Within transition-state theory on r²SCAN+rVV10, the ligand transfer F* + MoO2Cl2 → Cl* + MoO2FCl, which hands Cl to a top La atom (originally bonded to 9 F) on LaF3 (0001) (1.33 nm² cell) (remark: this method missed its lab check on barriers; a higher saddle may lie on the way; a lower path may exist; the products lie above the transition state) is found to have a log10 of the rate constant of crossing the barrier in s⁻¹ (from the adsorbed state, 150 °C) of 10.0, a log10 of the rate constant of crossing the barrier in s⁻¹ (from the adsorbed state, 250 °C) of 10.4 and a log10 of the rate constant of crossing the barrier in s⁻¹ (from the adsorbed state, 350 °C) of 10.8.

Within r²SCAN on r²SCAN+rVV10 geometries, a Si atom (bonded to 4 I, and to O of the surface) of intact adsorbed SiI4 on Ru(0001) surface with a 1/4 ML p(2×2) oxygen adlayer in hcp hollow sites (coverage 0.99 per nm²) (remark: at best metastable, as a reacted form is lower) is found to have a Bader charge of Si (ground state) of 1.74 e, a Bader charge of Si (with the core hole, counting its charge) of 0.96 e and an adsorbate's gain of Bader electrons with the core hole (which overstates the charge transfer) of 1.13.